Formula, System, Theory, Remark, Nuclear quadrupole coupling constant C_Q of ⁶⁷Zn [MHz]
amorphous In-Ga-Zn oxide (In:Ga:Zn = 2:1:2), "Zn atom (bonded to 4 O; 2.68 Å from the defect) at interstitial H (charge +1; as a hydroxyl; nearest metals Ga at 2.3 Å, Ga at 2.3 Å, Zn at 2.7 Å, In at 2.8 Å and Zn at 3.0 Å)", LAK on r2SCAN geometries, such values missed their lab check; a learned potential made the glass, 21.7
a-InGaZnO (In:Ga:Zn = 1:3:2), "Zn atom (bonded to 4 O at 1.93 to 2.00 Å), quenched, defect-free, sample ID 7", r2SCAN with semicore states, such values missed their lab check; a learned potential made the glass, 14.6